Simulation summary

## the reaction Al(CH3)2* + MoO2Cl2* → Al(CH3)2Cl* + MoO2Cl* on Mo(321)
optB88-vdW//rev-vdW-DF2 results
remark: this method puts whole depositions too far uphill
surface reaction energy ΔE, each adsorbate in its own cell: -0.01 eV